First-principles data

[PBE] RuFeAl₂ in P4/mmm, no. 123, external pressure of 2 GPa: cell length a = 2.945 angstrom, cell length c = 5.864 angstrom, mass density = 6.884 g/cm3, average nearest-neighbor distance ⟨d_NN⟩ = 2.535 angstrom, distance from iron to the closest atom in its first coordination shell = 2.522 angstrom, distance from iron to the furthest atom in its first coordination sphere = 2.522 angstrom